At the r2SCAN+rVV10 level, potassium sodium vanadium selenide (KNaVSe3) (C2/c) shows a magnetization of 0.072 T.
At the r2SCAN+U level, SrFeCr2O8 (C2/m) shows a magnetization of 0.27 T.
According to r2SCAN meta-GGA, Fe7B3 (P63mc) has a magnetization of 1.97 T and a spin polarization of the density of states at the Fermi level of -13 %.
According to r2SCAN meta-GGA, the Fe-Co-Ni compound FeCo7Ni2 (P-1) has a magnetization of 1.83 T and a spin polarization of the density of states at the Fermi level of -70 %.
According to r2SCAN meta-GGA, the Pd-Pt-Zn compound Pd14PtZn (P4/mmm) has a magnetization of 0.25 T and a spin polarization of the density of states at the Fermi level of -53 %.
According to r2SCAN+rVV10, cesium thallium neptunium selenide (Cs3Tl2NpSe6) (C2/m) has a magnetization of 0.099 T and a spin polarization of the density of states at the Fermi level of 12 %.
According to r2SCAN meta-GGA, the Zr-Ni-In compound ZrNi15In4 (P4/mmm) has a magnetization of 0.15 T and a spin polarization of the density of states at the Fermi level of -69 %.
According to r2SCAN meta-GGA, V5Ru (Cmmm) has a magnetization of 0.044 T and a spin polarization of the density of states at the Fermi level of -18 %.
At the r2SCAN+U level, Cs4PuF10 (C2/m) shows a magnetization of 0.14 T.
At the r2SCAN+rVV10 level, rubidium cerium magnesium selenide (Rb3Ce3MgSe8) (R-3m) shows a magnetization of 0.024 T and a spin polarization of the density of states at the Fermi level of 100 %.
At the r2SCAN+U level, potassium cerium vanadium oxide (K3CeV2O8) (P-3m1) shows a magnetization of 0.048 T.
According to r2SCAN meta-GGA, calcium titanium sulfide (CaTi4S8) (R-3m) has a magnetization of 0.065 T and a spin polarization of the density of states at the Fermi level of 40 %.